Calculated properties

According to r2SCAN+rVV10, a single F adatom on Au(111) has a shortest interatomic distance to Au at the top of the lowest hopping barrier of 2.28 Å, a height h at the TS of the most favorable hop, above the top atom of the clean surface of 1.58 Å, a net Bader charge at the saddle point of the lowest-energy hopping path of -0.66 e and a magnitude of the adatom's Hirshfeld spin moment at the transition state of the lowest-barrier hop of 0.00 μ_B.